Computed values

Within PBE, W3MoSe8 (Pmm2) (remark: doubtful) is found to have a conduction-band effective mass of 0.77 m_e. Within r2SCAN, rock-salt zinc oxide (Fm-3m) is found to have a conduction-band effective mass of 0.22 m_e. Measurements on ZnO (wurtzite, P63mc) find an electron mass of 0.27 m_e. Within r2SCAN, Sn3Si3N8 (Pm) (+1.2% biaxial strain in the (010) plane) is found to have a conduction-band effective mass of 0.30 m_e. fluorite titanium dioxide (Fm-3m) was studied in PBE, where its conduction-band effective mass equals 0.74 m_e. Experimentally, TiO2 (anatase, I41/amd) has an electron mass of 1 m_e (smallest effective mass, slightly oxygen-deficient). Within LDA, ZnGeO2 (Cmc21) is found to have a conduction-band effective mass of 0.35 m_e. Na3AlF6 (sodium hexafluoroaluminate) (Fm-3m) was studied in WC, where its conduction-band effective mass equals 0.56 m_e. PbCdSe2 (Cm) was studied in PBEsol, where its conduction-band effective mass equals 0.20 m_e. YGa2Al3N6 (P3m1) was studied in PBE, where its conduction-band effective mass equals 0.24 m_e. Within GLLB-SC, K2PtC2 (P-3m1) (-1% biaxial strain in the (0001) plane) (remark: doubtful: the differences between the cells may be largely numerical noise or rounding) is found to have a conduction-band effective mass of 0.37 m_e. Within PBEsol, Pb3HfTi2O9 (P4/mmm) is found to have a conduction-band effective mass of 0.71 m_e. Ba2YTaF12 (C222) was studied in BLYP (remark: doubtful), where its conduction-band effective mass equals 7.18 m_e. CdCl2-type CoCl2 (R-3m) was studied in LDA+U (remark: doubtful), where its conduction-band effective mass equals 2.12 m_e.